At the HSE06@PBE level, the (0001) ilmenite MgSnO3 surface (18.8 Å thick layer) shows a computed VBM–CBM gap of 4.5 eV. Measurements on MgSnO3 (phase not stated) find an optical gap of 3.38 eV (film, direct allowed, spray-deposited from 1:1 Mg:Sn solution, annealed at 500 C, Tauc plot).
According to PET-OMat-S+D3(BJ) (machine-learned potential), the (111) K2PdCl6 surface in Fm-3m, cubic (23.0 Å thick layer) has a specific surface energy of 0.2 J m-2.
At the r2SCAN+rVV10 level, a 2D sheet of CuNi2I6 in C2/m, monoclinic (1 ML) (remark: not the ground state) shows a computed VBM–CBM gap of 0.0 eV.
According to DFT (LDA), HfNbS4 in P2/m, monoclinic (remark: doubtful: it includes the strain energy of another functional's geometry) has a heat of formation of -1.4 eV/atom.